Calculated properties

compound, method, remark, "ΔE_seg (reference: same defect in bulk WSi2, negative = segregation favored) [eV]"
diffusion of the W vacancy along the (114)[1-10] symmetric tilt grain boundary in C11b WSi2, r2SCAN, not checked against measurements, -1.48